LAK on r²SCAN geometries gives an H on metal at an O vacancy holding one H (charge -1; with two electrons trapped on metals) in amorphous oxide of Ga and Zn in the atomic ratio 2:1 (remark: such values missed their lab check, which had only other elements; a learned potential made the glass; some sites may ionize in a larger cell; some sites include a lasting rearrangement of the glass) a ²H nuclear quadrupole coupling constant C_Q (mean absolute value, 26 sites) of 0.074 MHz, a ²H quadrupole coupling e²qQ/h (C_Q), smallest magnitude among 26 sites of 0.036 MHz, a largest ²H NMR quadrupolar coupling magnitude C_Q in a set of 26 sites of 0.096 MHz, a 1σ variation over 26 sites in the unsigned ²H NMR quadrupolar coupling C_Q of 0.018 MHz, a ²H NQCC magnitude abs(C_Q), averaged over the 5 sites where it is bonded to 1 Ga of 0.078 MHz and a ²H NQCC magnitude abs(C_Q), averaged over the 8 sites where it is bonded to 2 Ga of 0.077 MHz.